Task: estimate the ωB97X-D3(BJ) result for gaseous C2H4 (name: ethylene).
Answer: r(C–H) 1.085 Å and C–C separation 1.324 Å

Task: estimate the ωB97X-D3(BJ) result for gaseous tBu-dad (name: 1,4-di-tert-butyl-1,4-diazabutadiene).
Answer: r(C–H) 1.102 Å, shortest C–C bond length 1.484 Å, longest C–C bond distance 1.535 Å, shortest carbon–nitrogen bond length 1.264 Å and largest bond distance r(C–N) 1.472 Å